{"compound": "three-coordinate Ge site (all three neighbors Si) close to the interface in SiO2-covered unstrained Si0.75Ge0.25(001)", "system": "0.5 Å into the Si0.75Ge0.25 from interface 2, total charge +1, reaction: Ge-H + H in a bond of the channel → bare Ge + H2", "method": "HISS", "remark": "one path at one site in one model; may include a change elsewhere in the stack; the reactants have a lower arrangement; the same calculation in HSE06 missed its lab check", "reactant-state energy relative to the separated neutral dangling bond, H2 gas molecule and hole at the top of the Si0.75Ge0.25 valence band [eV]": -0.72}